- half-Heusler zirconium nickel stannide: MS2 orientation-averaged shear modulus G 81.8 GPa, polycrystalline Young's modulus E 204 GPa, Poisson's ratio (polycrystalline average) 0.247, elastic constant C11 262 GPa, elastic constant C12 70.5 GPa, elastic constant C13 70.5 GPa [measured: shear modulus = 85 GPa (half-Heusler, isotropic polycrystal, printed as c44, RUS), Young's modulus = 241.1 GPa (half-Heusler, polycrystal, hot-pressed, nanoindentation), Poisson's ratio = 0.262 (half-Heusler, polycrystal, PECS sintered)]